Calculated properties

Q: What does RPBE on rescaled r2SCAN geometries give for bromine at an interstitial site in W (space group Im-3m) (ground-state configuration, Br in 5-fold W coordination, matrix W forced out of lattice positions, gaseous Br2 as bromine reservoir) (remark: not checked against measurements; the small cell strains the interstitial, raising its energy)?
A: The E_sol (no ZPE) is 11.14 eV and the heat of solution with the ZPE correction calculated in r2SCAN is 11.18 eV.

Task: estimate the RPBE on rescaled r2SCAN geometries result for oxygen at an interstitial site in AlRu (space group Pm-3m) (energetically preferred site, O with 2 Al and 4 Ru neighbors, H2O as the O source, H2 released) (remark: not checked against measurements).
Answer: E_sol (no ZPE) 2.09 eV and heat of solution with the ZPE correction calculated in r2SCAN 1.89 eV